Simulation summary

AlTi₄N₃ MAX phase by r2SCAN -> 1/α at 30.4 nm (TDDFT) 11.5 nm, 1/α at 58.4 nm (TDDFT) 8.7 nm, reflectivity at 30.4 nm (TDDFT) 1.11 %, reflectivity at 58.4 nm (TDDFT) 10.5 %